ZrCu4Ge2 (P42/mnm) by r²SCAN -> color coordinate L* 75, CIELAB a* 1, CIE 1976 b* coordinate 1, chroma (C*$_{ab}$) 2
Pt$_5$AlP (P4/mmm) by r²SCAN -> color coordinate L* 82, CIELAB a* 1, CIE 1976 b* coordinate 0.00, chroma (C*$_{ab}$) 1
Sr3Pd2Ag9 (Immm) by r²SCAN -> 4d orbital population per Pd atom (occupied states) 9.6, centroid of the occupied Pd 4d PDOS (E$_F$ = 0) -2.29 eV, 4d orbital population per Ag atom (occupied states) 9.9, centroid of the occupied Ag 4d PDOS (E$_F$ = 0) -4.81 eV
Y$_2$CoNi$_3$As$_4$ (P$\bar{4}$m2) by r²SCAN -> saturation magnetization 0.11 T, spin polarization at E$_F$ 35 %
Zr$_3$Bi (P4/mmm) by r²SCAN -> volume-specific absorption cross-section σ$_{abs}$/V of a small sphere in H₂O (400–700 nm) 15 μm²/μm³, volume-specific absorption cross-section σ$_{abs}$/V of a small sphere in H₂O (700–1350 nm) 5.0 μm²/μm³
Co$_3$Ni$_2$Rh (Fddd) by r²SCAN -> volume per atom 11.3 Å3/atom
CaHfSb (P4/nmm) by r2SCAN+rVV10 -> G-modulus 41.5 GPa, Young's modulus of elasticity 104 GPa, Poisson's ratio (μ) 0.25, density ρ 7.29 g/cm^3, inverse volume compressibility 68.7 GPa, A$_U$ 0.51
Sr$_2$MnTeO$_6$ (P2$_1$/c) by r²SCAN -> θ$_{CW}$ -220 K
Rb$_4$OBr$_2$ (I4/mmm) by r2SCAN+rVV10 shifted to the HSE06 gap -> theoretical absorption onset relative to the band gap 0.64 eV, direct optical absorption onset E$_{onset}$ at 10 μm⁻¹ 5.72 eV, direct-transition absorption coefficient α(589 nm) 0.59 per μm, photovoltaic efficiency limit of a 0.5 μm film from direct optical transitions 15.3 %
BiMgTiO$_5$ (P2$_1$/c) by HSE -> theoretical E$_g$ 0.00 eV
Ag$_5$Al$_4$ (P$\bar{1}$) by r²SCAN -> ρλ product along the least favorable axis 17.0 ×10⁻¹⁶ Ω m²
PdAu$_2$Sb$_4$ (C2/m) by r²SCAN -> unscreened free-carrier plasma energy ħω_p 5.24 eV, minimum unscreened plasma energy over polarizations 4.19 eV, lowest plasmon energy ħω_pl 15.35 eV, plasmonic figure of merit −ε′/ε″ at 633 nm 0.64, total solar absorptance of an opaque surface 28 %, T$_{lum}$ (film thickness 10 nm) 17 %
Cs2PdI2Br4 (I4/mmm, no. 139) by r2SCAN+rVV10 shifted to the HSE06 gap -> refractive index for 589 nm light polarised normal to the c axis 2.49, RI at 589 nm (along c) 1.93
Zr$_9$Pt$_{11}$ (I4/m) by r²SCAN -> imaginary dielectric function ε$_2$ (interband only) at 0.5 eV 87, imaginary dielectric function ε$_2$ (interband only) at 0.75 eV 60, imaginary dielectric function ε$_2$ (interband only) at 1 eV 41, imaginary dielectric function ε$_2$ (interband only) at 1.25 eV 31, imaginary dielectric function ε$_2$ (interband only) at 1.5 eV 24, imaginary dielectric function ε$_2$ (interband only) at 2 eV 17
Ba3Pd3Ge (Cmcm) by r²SCAN -> orbital-resolved DOS at E$_F$ for Ba 5d (eV⁻¹ per Ba atom) 0.67, orbital-resolved DOS at E$_F$ for Pd 4d (eV⁻¹ per Pd atom) 0.29, orbital-resolved DOS at E$_F$ for Ge 4s (eV⁻¹ per Ge atom) 0.057, orbital-resolved DOS at E$_F$ for Ge 4p (eV⁻¹ per Ge atom) 0.96
Rb$_2$SiP$_4$O$_{13}$ (P$\bar{1}$) by r²SCAN -> 4p orbital population per Rb atom (occupied states) 6.0, barycentre of the filled part of the Rb 4p band referenced to the valence band edge E$_v$ -7.82 eV, 3p orbital population per Si atom (occupied states) 1.0, barycentre of the filled part of the Si 3p band referenced to the valence band edge E$_v$ -7.06 eV, 3p orbital population per P atom (occupied states) 1.2, barycentre of the filled part of the P 3p band referenced to the valence band edge E$_v$ -5.72 eV